{"formula": "alpha-quartz SiO2", "sg": "P3221", "case": "Zn on Si's site, in its lowest form at each charge", "xc": "HSEsol", "remark": "not checked against measurements", "relaxation volume at charge -2, Fermi level at the top of the valence band [Å³]": 10.9, "trace of the relaxation volume tensor for q = -2, E_F at the CBM [Å³]": -22.4, "change in formation energy per unit tensile biaxial strain in the (001) plane for charge state -2 with the Fermi level at the valence band maximum [meV/%]": -57, "strain sensitivity of the defect formation energy under [100] uniaxial tensile stress, signed minimum over orientations (q = -2, Fermi level at VBM) [meV/%]": -37, "max. dE_f/dε over orientations (uniaxial stress ∥ [100], tensile ε > 0, q = -2, E_F = E_VBM) [meV/%]": -3}
{"formula": "a-InGaZnO4 model prepared by cooling at 3 K/ps", "case": "O atom (bonded to 1 In, 1 Ga and 2 Zn; 2.56 Å from the defect) at an O vacancy holding one H (charge -1; as H on metal; the missing O was bonded to 1 In, 1 Ga and 1 Zn; nearest metals In at 1.7 Å, Ga at 1.8 Å, Zn at 2.1 Å, Zn at 2.8 Å and Ga at 3.1 Å)", "xc": "HSE06 on r2SCAN geometries", "remark": "such values missed their lab check; a learned potential made the glass; metals trap two of the electrons, and in HSE06 such forms are almost never as stable as charge +1", "oxygen-17 quadrupolar coupling C_Q [MHz]": -3.41}